According to DFT-r2SCAN, a thin film exposing the (001) face of Fe4Zn3 (~10 Å slab cut parallel to the {100} planes of the cubic parent structure) has an electronic density of states near the Fermi level (within about 0.2 eV) of 0.707 states/eV per atom, a near-EF spin polarization of -46.80 % and a largest local magnetic moment (spin contribution) of 2.745 μ_B.
At the DFT-PBEsol level, YbFe2Ge2(100) surface (#139) (7.7 Å thick) (remark: doubtful) shows an electronic density of states near the Fermi level (within about 0.2 eV) of 1.344 states/eV per atom and a near-EF spin polarization of -34.99 %.
At the DFT-PBEsol level, the (100) surface of YbMgGe (Pnma) (7.2 Å film) shows an electronic density of states near the Fermi level (within about 0.2 eV) of 1.880 states/eV per atom.
At the HISS level, a thin film exposing the (001) face of Hf2Zn3 (around 8 angstroms thick, outermost zinc swapped out for mercury) shows an electronic density of states near the Fermi level (within about 0.2 eV) of 0.626 states/eV per atom.
According to DFT-PBEsol, a (101) film of Fe6Co2N (about 8 Å thick (on the ordered crystal's own axes), with Ni for the outermost Co) has an electronic density of states near the Fermi level (within about 0.2 eV) of 1.093 states/eV per atom, a near-EF spin polarization of -45.32 % and a largest local magnetic moment (spin contribution) of 2.360 μ_B.
According to DFT-HSE06, Nb6MoCr (#139) has an electronic density of states near the Fermi level (within about 0.2 eV) of 0.866 states/eV per atom.
According to r2SCAN+rVV10, TiCo4Ge6(100) surface (#121) (9.1 Å thick) has an electronic density of states near the Fermi level (within about 0.2 eV) of 0.410 states/eV per atom, a near-EF spin polarization of 8.43 % and a largest local magnetic moment (spin contribution) of 1.684 μ_B.
According to DFT-PBEsol, NiAg2Cu4(100) surface (#107) (4.1 Å thick) (remark: doubtful) has an electronic density of states near the Fermi level (within about 0.2 eV) of 0.584 states/eV per atom and a near-EF spin polarization of -32.81 %.
According to PBEsol+SOC, Fe7Co2(10-10) surface (#164) (3.4 Å thick) has an electronic density of states near the Fermi level (within about 0.2 eV) of 0.864 states/eV per atom, a largest local magnetic moment (spin contribution) of 2.845 μ_B and a magnitude of the largest atomic orbital magnetic moment of 0.080 μ_B.
At the DFT-r2SCAN level, SnGe4C (#8) shows an electronic density of states near the Fermi level (within about 0.2 eV) of 0.090 states/eV per atom.
According to GAM, the (11-20) surface of RuNi2Cu (R3m) (3.8 Å film) (remark: doubtful) has an electronic density of states near the Fermi level (within about 0.2 eV) of 1.437 states/eV per atom.
At the DFT (LDA) level, PtSeTe(010) surface (#11) (9.8 Å thick) (remark: doubtful) shows an electronic density of states near the Fermi level (within about 0.2 eV) of 0.407 states/eV per atom.
At the DFT-r2SCAN level, V2W(10-10) surface (#164) (7.3 Å thick) shows an electronic density of states near the Fermi level (within about 0.2 eV) of 1.161 states/eV per atom.
According to DFT-PBEsol, Ru5Pt4(110) surface (#139) (11.5 Å thick) has an electronic density of states near the Fermi level (within about 0.2 eV) of 1.000 states/eV per atom.
According to HISS, the (10-10) surface of RhCo (P-3m1) (11.3 Å film) has an electronic density of states near the Fermi level (within about 0.2 eV) of 0.243 states/eV per atom, a near-EF spin polarization of -25.97 % and a largest local magnetic moment (spin contribution) of 2.363 μ_B.
At the EV93 level, Fe2Pt(001) surface (#141) (11.3 Å thick) shows an electronic density of states near the Fermi level (within about 0.2 eV) of 0.907 states/eV per atom, a near-EF spin polarization of -74.42 % and a largest local magnetic moment (spin contribution) of 3.010 μ_B.
According to DFT-r2SCAN, Nb4Ru5Zn(110) surface (#123) (4.4 Å thick) (remark: doubtful) has an electronic density of states near the Fermi level (within about 0.2 eV) of 0.789 states/eV per atom.
According to DFT-r2SCAN, Sc2Ag2Al(110) surface (#65) (12.6 Å thick) has an electronic density of states near the Fermi level (within about 0.2 eV) of 0.848 states/eV per atom.
At the r2SCAN+rVV10 level, V5CoPt4(110) surface (#123) (7.5 Å thick) shows an electronic density of states near the Fermi level (within about 0.2 eV) of 1.175 states/eV per atom.
At the DFT-r2SCAN level, a (001) film of TbScGe (about 8 Å thick, with Y for the outermost Tb) shows an electronic density of states near the Fermi level (within about 0.2 eV) of 1.403 states/eV per atom.
According to MS0, Ta2Pd (#69) has an electronic density of states near the Fermi level (within about 0.2 eV) of 0.763 states/eV per atom and a ⟨vF⟩ of 4.617 10⁵ m/s.
According to DFT-r2SCAN, MoRu2Si(110) surface (#123) (4.0 Å thick) has an electronic density of states near the Fermi level (within about 0.2 eV) of 1.052 states/eV per atom.
According to optB88-vdW, a thin film exposing the (100) face of Co3PtPd2 (approximately 11 Å thick, indexed in the ordered unit cell, with Ir on the outermost Pd sites) has an electronic density of states near the Fermi level (within about 0.2 eV) of 1.285 states/eV per atom, a near-EF spin polarization of -50.95 % and a largest local magnetic moment (spin contribution) of 1.935 μ_B.
At the DFT-PBEsol level, WPd8(110) surface (#139) (5.8 Å thick) shows an electronic density of states near the Fermi level (within about 0.2 eV) of 0.766 states/eV per atom.